DFT results

AM05 gives Ir3Si2Al (P4/mmm) an electronic DOS in a window of about ±0.2 eV centered on the Fermi energy of 0.250 states/eV per atom. rev-vdW-DF2 predicts that 1T-TaSe2 (P-3m1) (uniaxially strained by -1.6% along [11-20]) has an electronic DOS in a window of about ±0.2 eV centered on the Fermi energy of 0.511 states/eV per atom, an average Fermi velocity of 5.337 10⁵ m/s, an energy difference ΔE with respect to the unstrained lattice of 2.288 meV per atom and a uniaxial stress (+ tensile, − compressive) of -2.134 GPa.